Formula, Space group, System, Functional, Remark, Result
MnTiAsSb, P3m1, -, DFT (LDA), -, density of states within about 0.2 eV of the Fermi level 0.689 states/eV per atom; mean Fermi velocity 3.316 10⁵ m/s; spin polarisation near the Fermi level 9.27 %; largest spin moment on one atom 3.503 μB
D022-TiGa3, -, -, DFT-PBEsol, -, density of states within about 0.2 eV of the Fermi level 0.371 states/eV per atom; mean Fermi velocity 5.455 10⁵ m/s
BiSbTe3, P2/m, +1% uniaxial strain along [010], vdW-DF-cx, -, volume 34 Å³/atom
Al2AsSb, P3m1, -, MACE-MPA-0 (machine-learned potential), -, elastic constant C44 25.20 GPa; Poisson's ratio (Hill average) 0.304; Vickers hardness (empirical estimate) 4.200 GPa; longitudinal speed of sound in a polycrystal 5.011 km/s; transverse speed of sound in a polycrystal 2.658 km/s; elastic Debye temperature 296.9 K
pyrochlore La2Hf2O7, Fd-3m, -, LDA+U, -, calculated smallest direct gap 4.205 eV
Ga4Al2N3P3, Cm, "biaxial ε∥ = -4.5%, (100) plane", DFT-PBEsol, -, longest distance from Ga to its first shell of neighbours 2.332 Å; strain normal to the (100) plane 4.007 %
CdIn2GeO6, P-6m2, under 15 GPa pressure, DFT-PBE, doubtful, shortest distance from Ge to its first shell of neighbours 1.767 Å
Nb5Mn5Si6, P31m, under 4 GPa pressure, DFT (r2SCAN), -, net magnetic moment 0.9 μB/atom
WMoSe4, -, "two-dimensional (2D) nanosheet, biaxially strained in plane by -2%", GFN1-xTB (tight binding), -, calculated smallest direct gap 1.867 eV
La4LuSc3O12, P-1, -, SCAN, -, calculated band gap 4.4 eV
Mo5B6, Cmmm, -, DFT (r2SCAN), -, density 8.347 g/cm³; mean distance to the nearest neighbour 2.046 Å; lattice constant a 3.078 Å; lattice constant b 22.37 Å; lattice constant c 3.147 Å; mean distance from the Mo site to its first shell of neighbours 2.358 Å
MnTa2Fe, P4/mmm, -, SevenNet-l3i5 (machine-learned potential), -, lowest optical phonon at the zone centre (negative if imaginary) 71.45 cm⁻¹